A 2D slab of Nb₃Se₄ was studied in DFT-PBEsol, where its electronic DOS in a window of about ±0.2 eV centered on the Fermi energy equals 0.665 states/eV per atom.